Computed values

With DFT-r2SCAN, we obtain for intergranular silicon diffusion along the Σ3(112)[1-10] symmetrical tilt boundary in fcc copper (remark: this method missed its lab check) an E_segr vs the solute in its ground-state site in bulk Cu (<0 = bound) of -0.16 eV. Calculations on Sc on Mg's site next to interstitial H in MgO (space group Fm-3m) (charge +1, spin 1/2, about C3v symmetry, nucleus: Sc with 1 H at 1.93 Å and 6 O at 2.11 to 2.13 Å, part of the defect, 1.93 Å from the atom with the most spin) with PBEsol on HSE06 geometries (remark: this charge is never the stable one) yield a site spin magnetisation (Voronoi-cell integration) of 0.066 electrons. With PBEsol on HSE06 geometries, we obtain for a Ga dangling bond (backed by three N) with Si in place of the Ga (charge 0; 0.6 Å into the GaN from the interface at the Ga face (0001) of GaN; nearest its centre are Si at 0.0 Å, N at 1.9 Å and N at 1.9 Å) in a stack of SiO2/GaN structure with polar interfaces (remark: atoms' shifts narrowly missed their lab check; one small model of the interface) a defect-induced initial-state N 1s binding-energy shift averaged over 2 atoms 1.9 Å from the defect center (lower-valued of 2 site types at that distance) of 0.21 eV, a defect-induced chemical shift of the nitrogen 1s binding energy (initial state, one atom, higher-valued of 2 environments at 1.9 Å from the defect centre) of 0.25 eV, a defect-induced initial-state Ga 2p core-level shift for one atom 3.0 Å from the defect center of 0.12 eV, a defect-induced initial-state Ga 2p binding-energy shift averaged over 2 atoms 3.1 Å from the defect center (lower-valued of 2 site types at that distance) of 0.12 eV, a mean defect-induced chemical shift of the gallium 2p binding energy (initial state, 2 atoms, higher-valued of 2 environments at 3.1 Å from the defect centre) of 0.17 eV and a defect-induced initial-state O 1s core-level shift for one atom 3.1 Å from the defect center of 0.17 eV. Calculations on SiH2I/Si-terminated NbSi2(10-12) with an I precoverage of 5.2 nm⁻² (1.53 nm² surface supercell) with r2SCAN+rVV10//rev-vdW-DF2 (remark: the same calculation in rev-vdW-DF2 missed its lab check on clean surfaces; the surface itself rearranges; an adsorbed state may be short-lived; a bond is so stretched that an adsorbate may be little more than its pieces; the clean surface was searched harder than the layer) yield a change in adsorbate binding energy from the clean surface (positive = weakened, negative = strengthened) of 0.60 eV.